First-principles data

HISS gives the (0001) surface of Ta2Co3Au2 (space group R-3m) (6.6 Å film) (remark: doubtful) a work function of 4.8 eV. HSE06+D3(BJ) gives a freestanding sheet of TiMoSe4 (space group C2/m, No. 12) (2 monolayers) a work function of 5.9 eV. r2SCAN+SOC gives a (001)-oriented surface of AuAg4 (space group I4/mmm, No. 139) (10.3 Å thick film) (remark: doubtful) a work function of 4.1 eV. r²SCAN predicts that a (110) thin film of ScZr4N5 (approximately 10 Å thick, {210} in cubic notation) has a work function of 2.3 eV. When Te (P3121) is measured, the work function is 4.7 eV (polycrystal, preferred literature value). r²SCAN predicts that a (001)-oriented surface of Te (space group Pm-3m, No. 221) (9.5 Å thick film) has a work function of 4.5 eV. r²SCAN gives the (10-10) surface of Nb2IrAl3 (space group P63/mmc) (8.9 Å film) a work function of 3.9 eV. r²SCAN predicts that a (010)-oriented surface of CoZnSn (space group Ama2, No. 40) (8.1 Å thick film) has a work function of 4.4 eV. LDA gives the (100) surface of BaPd2Ag4 (space group I4/mmm) (3.5 Å film) a work function of 4.7 eV. PBEsol gives a (110)-oriented surface of W2MoGe3Si3 (space group I4mm, No. 107) (9.2 Å thick film) a work function of 4.4 eV. LDA gives Al substituting for Mo in a sheet of MoTe2 (25% Al) (remark: doubtful) a work function of 5.0 eV. PBEsol gives the (110) surface of SrHfPd2 (space group P4/mmm) (7.2 Å film) a work function of 3.0 eV. PBEsol predicts that a (101) thin film of RhAu4 (thickness ≈ 10 Å, indexed as {531} in the underlying cubic cell, Cu substituted for the outermost Au) has a work function of 5.1 eV.